Q: What does r²SCAN give for an Al$_2$InN$_3$(100) slab [Imm2, No. 44] (d$_{slab}$ = 9.6 Å)?
A: The calculated smallest direct gap is 1.944 eV.

Task: estimate the HSE result for a (101) film of Sr2Sb2Te (about 12 Å thick (on the ordered crystal's own axes), with Bi for the outermost Sb).
Answer: calculated smallest direct gap 0.536 eV

Q: What does HSE12 give for a CdCl$_6$Sn(10$\bar{1}$0) slab [R$\bar{3}$, No. 148] (d$_{slab}$ = 9.0 Å)?
A: The calculated smallest direct gap is 3.187 eV.

Task: estimate the HISS result for an isolated sheet of InSbSe [Pm, No. 6] (2-layer).
Answer: calculated smallest direct gap 1.980 eV and hole mass (harmonic mean over directions) 1.548 m_e